Simulation summary

intragranular diffusion of C in bulk Rh / PBEsol (remark: the same calculation in r2SCAN missed its lab check) / migration barrier of the interstitial C 1.82 eV
C diffusion along the Σ5 (310)[001] symmetric tilt grain boundary in bcc Nb / PBEsol (remark: the same calculation in r2SCAN missed its lab check) / migration activation energy E_m of the C interstitial along [001] 1.60 eV / migration activation energy E_m of the C interstitial along [1-30] 1.60 eV